Simulation summary

Within HSE06 on r2SCAN+rVV10 geometries, Hf0.5Zr0.5O2 in the tetragonal P42/nmc structure with Gd replacing 6.25% of the cations, charge-balanced by vacancies on 1.56% of the O sites (film constrained in plane to the (111) net of the polar phase, biaxially strained by +3%, own lowest-energy orientation, alloy modeled by one Hf15Zr15Gd2O63 SQS) (remark: the same calculation in r2SCAN+rVV10 missed its lab check; the tetragonal cell is distorted, and is tetragonal only on average) is found to have an energy difference from the polar Pca2_1 film, E − E_film(Pca2_1) of -1.2 meV per formula unit. SF4 adsorbed on Si(100)-(2×1), with one Cl on each dimer atom (coverage 0.85 per nm², reacted: split into SF2 (unbound) and 2 × F (on Si), 2 S-F bonds opened) was studied in RPBE-D3//r2SCAN+rVV10 (remark: not checked against measurements; other products may be lower), where its reactive adsorption energy relative to the gas-phase molecule (negative = exothermic) equals -2.04 eV. Randomly located boron interstitial defects (B_i) in copper in Fm-3m (N_defects/N_sites = 2.9/100) was studied in PBEsol, where its N(E_F) equals 0.30 states/(eV atom). Within RPBE//rev-vdW-DF2, CH3 ligand loss (Al(Me-amd)(CH3)* → Al(Me-amd)* + CH3*) on RhAl(110) with mixed Al/Rh termination (Me-amd: N,N'-dimethylacetamidinate) is found to have an activation energy from the adsorbed reactant of 0.51 eV. the gas-phase dissociation InH2(NHMe)⁻ → InH(NHMe) + H⁻ was studied in ωB97M-V//ωB97X-D3(BJ) (remark: not checked against measurements), where its energy of dissociation at 0 K equals 2.66 eV. a free pair of neutral vanadium and zirconium atoms (spin-polarized (unrestricted), lowest state found) was studied in scalar-relativistic r2SCAN, where its expectation value of S² at a separation of 0.25 Å equals 0.76, its expectation value of S² at a separation of 0.3 Å equals 3.76, its expectation value of S² at a separation of 0.35 Å equals 8.75, its expectation value of S² at a separation of 0.4 Å equals 8.75, its expectation value of S² at a separation of 0.45 Å equals 0.76 and its expectation value of S² at a separation of 0.5 Å equals 0.76. Within RPBE//rev-vdW-DF2, the elementary step SiH2Br* + * → SiH2* + Br* on C54-TiSi2(111) with Si termination (remark: not checked against measurements) is found to have a reaction energy for separately adsorbed reactants and products of -0.03 eV. MoF6 on the bare (110) surface of rutile TiO2 (molecular adsorption, coverage 0.87 nm⁻²) was studied in rev-vdW-DF2//r2SCAN+rVV10 (remark: not checked against measurements; the gap nearly closes, so it's sensitive to the cell and method; depends on the slab's thickness; at best metastable, as a reacted form is lower in r2SCAN+rVV10), where its energy of adsorption, negative when adsorption is favorable equals -0.58 eV.